Computed values

Rh4IrPtAl6 (P4/mmm) was studied in DFT (PBEsol), where its mean atomic volume equals 13 Å^3/atom.
Within r2SCAN meta-GGA, monoclinic Sn₂GeSe₃ (C2/c) is found to have a crystallographic density D_x of 5.901 g/cm³, an average distance from each atom to its closest neighbor of 2.841 Å, a cell parameter a of 7.258 Å, a b-axis lattice constant of 12.46 Å, a lattice parameter c of 7.203 Å and a β (conventional cell) of 109.1 deg.
Within AM05, Ti2BN (Cmcm) (-1.5% uniaxial strain along [010]) is found to have a calculated electronic band gap of 0.0 eV.
orthorhombic Co₄Al₃Ge (Pmmm) (under uniaxial strain of -1% in the [001] direction) was studied in WC, where its DOS near E_F (about ±0.2 eV) equals 0.567 states/eV per atom, its spin polarisation near the Fermi level equals 41.59 %, its largest on-site spin moment equals 0.415 Bohr magnetons, its strain energy equals 1.031 meV/atom and its σ (uniaxial, tension positive) equals -2.509 GPa.
Within r2SCAN meta-GGA, orthorhombic Cs₄SrCaMg₂Bi₄ (Fmm2) is found to have a cell parameter a of 10.66 Å, a b-axis lattice constant of 10.69 Å, a lattice parameter c of 18.21 Å, a crystallographic density D_x of 4.942 g/cm³ and an average distance from each atom to its closest neighbor of 3.450 Å.
trigonal Mg₅HgS₄Se₂ (P3m1) (-1.5% (112̄0) biaxial strain) was studied in r2SCAN meta-GGA, where its calculated electronic band gap equals 1.6 eV.
rhombohedral PbSi₂C₂ (R3m) was studied in TM, where its DOS near E_F (about ±0.2 eV) equals 0.190 states/eV per atom.
Sb3Se3O (P63/m) was studied in WC (remark: doubtful), where its DOS near E_F (about ±0.4 eV) equals 0.278 states/eV per atom.